First-principles data

B2 FeRh(110) surface [No. 221] (slab thickness = 12.6 Å) was studied in GGA-PBEsol, where its work function Φ equals 4.93 eV.

Within PBE+D3(BJ), a sheet of TiSn3Se8 [No. 10] (1-layer slab) is found to have a cleaving energy of 0.40 J/m².

Within GGA-PBE, Cu incorporated on the Hg sublattice in Cd2HgS3 [No. 156] (1 of 4 replaced) is found to have a calculated maximum gap around the Fermi energy of 0.337 eV and a calculated HOMO-LUMO energy gap ΔE_HL of 0.000 eV.

Within GGA-PBEsol, ordered Sn0.25Si0.75 [No. 11] is found to have a cell parameter a of 6.642 Å, a unit-cell parameter b of 3.902 Å, a c lattice constant of 7.076 Å, a ρ of 3.676 g/cm³, a mean nearest-neighbour (NN) spacing of 2.415 Å and a conventional unit cell angle β of 90.25 deg.

Within HSE06, PbSb2Te4 [R-3m] is found to have a calculated energy band gap of 0.42 eV.

Within GGA-PBE, CsCl-type CoFe(110) surface (slab thickness = 8.0 Å) is found to have a magnetization M of 2.27 μB per atom.

In experiments on ZrO2 (monoclinic, P21/c), the mean surface energy is 2.9 J/m² (surface enthalpy, hydrated surface, averaged over facets, calorimetry on nanoparticles). m-ZrO2(001) surface (slab thickness = 5.2 Å) was studied in rigid-ion Morse (force field), where its surface energy equals 2.24 J/m².

Mg2Hg(100) surface [No. 62] (slab thickness = 9.2 Å) was studied in r²SCAN, where its work function Φ equals 3.54 eV.

AlPO4 [No. 4] was studied in HSE06@PBE, where its calculated smallest direct gap equals 7.239 eV.

Within GGA-PBEsol, In2CTe(11-20) surface [No. 160] (slab thickness = 3.9 Å) is found to have an IP of 5.05 eV.

Si incorporated on the P sublattice in K4ZnP2 [No. 166] (1 of 8 replaced) was studied in GGA-PBEsol (remark: doubtful), where its cell spin magnetic moment equals 1 Bohr magnetons.

BaCa2Sb2 [P-3m1] was studied in HSE06@PBE, where its calculated energy band gap equals 1.72 eV.

The (10-10) surface of HgTe [P3221] (9.6 Å film) was studied in GGA-PBE, where its surface energy equals 0.29 J/m².

Within EAM (force field), L12 AuAg3(111) surface (slab thickness = 4.8 Å) is found to have a surface energy of 0.93 J/m².

Within PET-OMat-S (machine-learned potential), GeSb(001) surface [No. 225] (slab thickness = 14.3 Å) is found to have a surface energy of 0.27 J/m².

Within SevenNet-l3i5 (machine-learned potential), W substituting for Hf in HfMoN2 [P3m1] (1 in 9) is found to have a substitution energy E_sub of 4.00 eV.

Within SevenNet-0 (machine-learned potential), TiTa2NbO8 [C2/m] is found to have a ΔH_f of -2.72 eV/atom.

Within MACE-MPA-0 (machine-learned potential), Al5As3Sb2 [R3m] is found to have a G_VRH of 28.48 GPa, a Hill Young's modulus E_H of 74.44 GPa, an elastic constant C11 of 106.9 GPa, an elastic constant C12 of 42.91 GPa, an elastic constant C13 of 39.97 GPa and an elastic constant C33 of 119.2 GPa.

Fe3Ni2 [No. 69] was studied in EAM (force field), where its average volume per atom equals 11.3 A^3/atom.

Within rev-vdW-DF2, the (11-20) surface of CaCuP [P63/mmc] (6.1 Å film) is found to have a calculated smallest direct gap of 0.459 eV.

A sheet of ordered MoS0.5Se1.5 [No. 31] (2L) was studied in r2SCAN+rVV10 (remark: doubtful), where its electron affinity equals 4.53 eV.

Within GGA-PBE, a neutral As-on-In antisite in InGaPAs [R3m] (under -0.75% of biaxial strain in the (0001) plane (on the ordered crystal's own axes), 28-atom cell) is found to have a calculated HOMO-LUMO energy gap ΔE_HL of 0.162 eV.

A sheet of tetradymite-type Sb2SeTe2 (2L) was studied in PBE+D3(BJ), where its mean nearest-neighbour (NN) spacing equals 2.984 Å, its vertical distance between the top and bottom atoms equals 16.86 Å and its average interlayer distance d equals 9.800 Å.

Within SevenNet-0 (machine-learned potential), ordered Mg0.5Zn0.5O(010) surface [No. 12] (slab thickness = 6.1 Å) is found to have a surface energy of 1.71 J/m².

Within r²SCAN, C49 ZrSi2(001) surface (slab thickness = 9.2 Å) is found to have an electronic density of states near the Fermi level (within about 0.2 eV) of 0.361 states/eV per atom.

Vanadium incorporated on the Cr sublattice in W2MoCrN4 [No. 164] (1 of 4 replaced) was studied in r²SCAN (remark: doubtful), where its substitution energy E_sub equals -3.39 eV.

Within GGA-PBE, In incorporated on the Li sublattice in LiFe2ZnAs2 [No. 99] (1 of 4 replaced) is found to have a cell parameter a of 3.928 Å, a c lattice constant of 5.737 Å, an average of the 9 shortest interatomic distances from the doping site of 2.771 Å and a per-atom volume change ΔV/V_0 of 2.704 %.

Within GGA-PBEsol, Ga incorporated on the Hf sublattice (site 1 of 2) in FeNiHf2O6 [No. 146] (12.5% Ga-doped) is found to have a cell spin magnetic moment of 25 Bohr magnetons and a highest spin moment of any atom of 3.772 Bohr magnetons.

Within GGA-PBE, ordered Ge1.5Si1.5N4 [No. 5] is found to have a cell parameter a of 9.462 Å, a unit-cell parameter b of 6.709 Å, a c lattice constant of 6.644 Å and a conventional unit cell angle β of 134.4 deg.

Within PBE+D3(BJ), a sheet of WMo2S6 [Cm] (3 layers) is found to have a mean nearest-neighbour (NN) spacing of 2.402 Å, a vertical distance between the top and bottom atoms of 15.19 Å and an average interlayer distance d of 6.024 Å.

Within PET-MAD-S 1.6+D3(BJ) (machine-learned potential), a neutral Te monovacancy in Zn4SSe2Te [No. 156] (32-atom simulation cell, with respect to the elemental phases) is found to have a ΔE_f of 2.93 eV.

anti-CdI2-type Ta2C(10-10) surface (slab thickness = 13.5 Å) was studied in GGA-PBEsol, where its electronic density of states near the Fermi level (within about 0.2 eV) equals 0.652 states/eV per atom.